Calculated properties

crystal; method; remark; result
tetragonal TaMoN(001) grown on cubic CdS(100); r²SCAN+rVV10; this method failed a lab check: work of separation; interface separation energy 0.947 J/m^2
cubic C(100) grown on orthorhombic SrH2(100), lattice match 2; r²SCAN+rVV10; -; minimum distance across the interface d_min 1.11 Å
film of cubic BaZrO3(100) on cubic GeTe(100), lattice match 3; r²SCAN+rVV10 with HSE06 band edges; -; "valence-band offset (BaZrO3 minus GeTe) -2.54 eV; conduction-band offset (BaZrO3 minus GeTe) 1.86 eV"
Cmcm YSi(001) on P6322 SrTa4O11(11-20); r²SCAN+rVV10; -; minimum distance across the interface d_min 1.75 Å